Computed values

1. La2ZnIn (space group P4/mmm): DFT-r2SCAN wavelength (dip in reflectance) 650 nm, reflectance (dip in reflectance) 56 %
2. YBr$_{2}$Cl (space group C2/m): r²SCAN+rVV10 electron mass within layers 1.4 m_e, electron density of states mass 2.9 m_e, effective density of conduction states at 300 K 1.2e+20 per cm³, distance to the next conduction band 0.04 eV, hole mass 1.9 m_e, hole mass within layers 2.6 m_e